First-principles data

A (310)-oriented surface of Mn₄Si₂Tm in P4₂/mnm, #136 was studied in r²SCAN, where its electron work function equals 4.26 eV.

Within r²SCAN, a (112)-oriented surface of FePt₆Zn in P4/mmm, #123 is found to have an electron work function of 5.26 eV.

Within r²SCAN, a (110)-oriented surface of NiSbTi in F4̄3m, #216 is found to have an electron work function of 4.33 eV.

A (111)-oriented surface of ordered TiIn₀.₈Al₀.₂ in P4/mmm, #123 was studied in r²SCAN, where its electron work function equals 3.99 eV.

Within r²SCAN, a (213̄1)-oriented surface of Al₃Th₂Ti in R3̄m, #166 is found to have an electron work function of 3.44 eV.

Within r²SCAN, the (20-1) surface of Sc2FeSi2 in C2/m is found to have an electron work function of 3.12 eV.

Within r²SCAN, a (0001)-oriented surface of B₆Fe₂Pr₅ in R3̄m, #166 is found to have an electron work function of 2.95 eV.

Within r²SCAN+rVV10, a (101̄0)-oriented surface of GeN₃Sc₄ in P6₃/mmc, #194 is found to have an electron work function of 2.87 eV.

A (331)-oriented surface of InNi₂Ti in Fm3̄m, #225 (nonmagnetic calculation) was studied in r²SCAN, where its electron work function equals 4.04 eV.

The (100) surface of Hf2CoIn in C2/m (no spin) was studied in r²SCAN, where its electron work function equals 3.00 eV.

Within r²SCAN, the (132) surface of Sc6Au5Cd in Cmmm is found to have an electron work function of 3.76 eV.

Within r²SCAN+rVV10, the (111) surface of SiTe in Fm-3m is found to have an electron work function of 4.49 eV.

Within r²SCAN, a (110)-oriented surface of HfMo₂Nb₆ in C2/m, #12 is found to have an electron work function of 3.65 eV.

A (0001)-oriented surface of Pb₃ZnZr₅ in P6₃/mcm, #193 was studied in r²SCAN, where its electron work function equals 3.47 eV.

The (110) surface of Sm3Mg2Al in P4/mmm was studied in r²SCAN, where its electron work function equals 3.49 eV.

A (001)-oriented surface of SiZr₂ in I4/mcm, #140 was studied in r²SCAN, where its electron work function equals 4.22 eV.